Simulation summary

We ran r2SCAN+rVV10 on Cd$_4$AlPTe$_4$ (P2$_1$) and found that its theoretical energy band gap is 0.09 eV.
We ran HSE06 hybrid DFT on Ba$_2$ThGeO$_6$ (Fm$\bar{3}$m) and found that its theoretical energy band gap is 5.97 eV.
We ran HSE06 hybrid DFT on Lu$_2$Sc$_6$AlN$_9$ (R$\bar{3}$) and found that its theoretical energy band gap is 1.11 eV.
We ran r2SCAN meta-GGA on NbNiSi (P$\bar{6}$2m) and found that its theoretical energy band gap is 0.00 eV.